crystal & symmetry & system & method & result \\
\hline
titanium dioxide & P3221, No. 154 & +0.8% biaxial strain parallel to (0001) & LAK & energy relative to the unstrained cell 0.445 meV/atom; mean in-plane stress, positive in tension 0.501 GPa \\
Ti2CN & R-3m, No. 166 & +0.75% biaxial strain parallel to (0001) & GFN1-xTB (tight binding) & energy relative to the unstrained cell 1.691 meV/atom; mean in-plane stress, positive in tension 3.341 GPa \\
Bi3Te2Se & P3m1, No. 156 & under biaxial strain of +1% in the (0001) plane, other dimensions fixed & GFN1-xTB (tight binding) & energy relative to the unstrained cell 2.347 meV/atom; mean in-plane stress, positive in tension 1.208 GPa \\
cadmium chloride & - & two-dimensional (2D) nanosheet, +1.6% in-plane biaxial strain & PBEsol & energy relative to the unstrained cell 1.915 meV/atom; mean in-plane stress, positive in tension 0.622 N/m \\